| Crystal | Case | Theory | Remark | Result |
|---|---|---|---|---|
| a free-standing (011) film of 10 cation layers cut from monoclinic (P21/c) Hf0.5Zr0.5O2 | Hf and Zr in alternate planes, bare | one-shot HSE06 on r²SCAN+rVV10 orbitals and geometries | not checked against measurements | γ_surf (mean of both faces) 1.5 J/m^2; excess energy over the monoclinic bulk crystal (space group P21/c) 363.2 meV per cation |
| freestanding (100)-oriented tetragonal ZrO2 (P42/nmc) thin film with a thickness of 8 cation layers | 2 oxygen per 37 Å² of each face exchanged for 2 fluorine apiece, indices for lattice parameters 3.6, 3.6 and 5.2 Å | LDA on r²SCAN+rVV10 geometries | not checked against measurements | γ_surf (mean of both faces, relative to the crystal and free HF and H2O at 0 K) -0.4 J/m^2; ΔE vs. bulk m-phase (P21/c) and free HF and H2O at 0 K -57.2 meV per cation; parent-crystal ΔE vs. bulk monoclinic (P21/c) 54.7 meV per cation; magnitude of the vacuum-level step across the film 0.00 eV |
| isolated slab with 3 metal-atom layers built from bulk ferroelectric Pca21 HfO2 in the (001) orientation | c-axis polarization, per 26 Å² cell: 1 extra OH⁻ on the positive side, 1 extra H⁺ on the negative side | one-shot HSE06 on r²SCAN+rVV10 orbitals and geometries | not checked against measurements | γ_surf (mean of both faces, relative to the crystal and free H2O at 0 K) 1.3 J/m^2; energy measured from the monoclinic (P21/c) bulk and a reservoir of free H2O at 0 K 761.7 meV per cation; parent-crystal ΔE vs. bulk monoclinic (P21/c) 71.9 meV per cation; E_ads per charge pair put on the faces of the bare film by taking up H2O (negative if favourable) -3.305 eV |